Computed values

α-cristobalite SiO2(101) with 4.9 F per nm², etch step (*O)2SiF2 + FNO(g) → (*O)SiF3 + *ONO (FNO breaking the Si-O back bond; once the site has reacted with 1 HF), 1.63 nm² cell / HSE06-D3(BJ)//r²SCAN+rVV10 with a ωB97M-V cluster correction (remark: r2SCAN+rVV10 missed its lab check on barriers; a lower path may exist) / activation barrier (from the adsorbed state): 0.69 eV / transition-state energy (relative to the separated reactants): 0.53 eV / reverse barrier: 0.58 eV / overall barrier (largest rise from any state to a later one): 0.69 eV
H-terminated Si(100)-(2×1), one H per surface dimer atom, reaction Si-H* + HfCp(OMe)3 → Si-Hf(C5H5)(OMe)2* + MeOH (HfCp(OMe)3 = (cyclopentadienyl)trimethoxohafnium), 1.18 nm² cell / rev-vdW-DF2//r²SCAN+rVV10 (remark: r2SCAN+rVV10 missed its lab check on barriers) / activation barrier (from the adsorbed state): 1.14 eV / transition-state energy (relative to the separated reactants): 0.61 eV